Calculated properties

Ta2NbGa2 (P4/mbm, no. 127), (100) surface plane, thickness t = 3.4 Å; HSE06 (remark: doubtful: it includes the strain energy of another functional's geometry); surface energy: 2.74 J/m2
YCo2AlC (Cmcm), (100) surface, 5.7 Å film; r2SCAN; surface energy: 2.30 J/m2
Cs2N3Br (P4/mbm, no. 127), (100) surface plane, thickness t = 6.3 Å; r2SCAN; surface energy: 0.17 J/m2
Ta2InSe2S2 (Imm2, no. 44), (100) surface plane, thickness t = 6.8 Å; r2SCAN; surface energy: 0.89 J/m2